crystal  case  theory  remark  result
amorphous InGaZnO_x (In/Ga/Zn molar ratio 1/3/6)  O atom (bonded to 2 Ga and 1 Zn at 1.82 to 1.98 Å), non-defective cell, melt-quench realization 8  DFT (r2SCAN)  such values missed their lab check; a learned potential made the glass  electric quadrupole coupling constant C_Q of the O-17 nucleus 5.54 MHz; asymmetry parameter of the nuclear quadrupole interaction 0.22
amorphous In-Ga-Zn oxide (In:Ga:Zn = 3:2:1)  O atom (bonded to 2 In and 1 Ga; 3.63 Å from the defect) at an O vacancy (charge +2; the missing O was bonded to 4 In; nearest metals In at 2.2 Å, In at 2.4 Å, In at 2.5 Å, In at 2.5 Å and In at 3.0 Å)  LAK on r²SCAN geometries  such values missed their lab check; a learned potential made the glass; the sign means little, as η is near 1  electric quadrupole coupling constant C_Q of the O-17 nucleus 5.01 MHz
amorphous In-Ga oxide (In:Ga = 1:5)  O atom (bonded to 1 In and 3 Ga at 1.89 to 2.20 Å), defect-free, quenched sample 4  HSE06 on r²SCAN geometries  such values missed their lab check; a learned potential made the glass  electric quadrupole coupling constant C_Q of the O-17 nucleus 3.64 MHz
amorphous gallium zinc oxide with an atomic Ga:Zn ratio of 5:1  O atom (of a hydroxyl; neighbours Ga at 1.87 Å (which has 4 O), Ga at 1.91 Å (4 O); H at 1.009 Å; 1.01 Å from the defect) at interstitial H (charge +1; as a hydroxyl; nearest metals Ga at 2.4 Å, Ga at 2.5 Å, Ga at 2.5 Å, Zn at 3.0 Å and Ga at 3.1 Å)  LAK on r²SCAN geometries  such values missed their lab check; a learned potential made the glass; the sign means little, as η is near 1  electric quadrupole coupling constant C_Q of the O-17 nucleus 4.95 MHz; asymmetry parameter of the nuclear quadrupole interaction 0.91